Calculated properties

otherwise hydrogen-saturated 2×1 silicon (001) surface, band of the antisymmetric Si-H stretch of SiH3 bonded to Ge (2 modes per cell) at the reacting site after the step SiH3CH3(g) → SiH3* + CH3* (at the two atoms of one dimer (bare Ge and bare Ge)), 2.4 nm² surface cell; r²SCAN+rVV10 (remark: the product may have lower forms); mean length of the stretching bonds 1.485 Å; Cartesian force constant between the bond's two atoms (along the bond) 16.7 eV/Å²
β-Si3N4(10-10) with 4.5 NH2/nm² and 4.5 NH/nm², band of the N-H stretch of NH bonded to two Si (6 modes per cell), 1.3 nm² surface cell; PBEsol; mean length of the stretching bonds 1.027 Å
α-cristobalite SiO2(101) with 4.9 single silanols per nm², band of the antisymmetric Si-Cl stretch of Cl bonded to Si (2 modes per cell) at the reacting site after the step O-H* + Si(nPr)Cl3 → O-SiCl3* + C3H8, 1.6 nm² cell; rev-vdW-DF2 (remark: the product may have lower forms); mean length of the stretching bonds 2.039 Å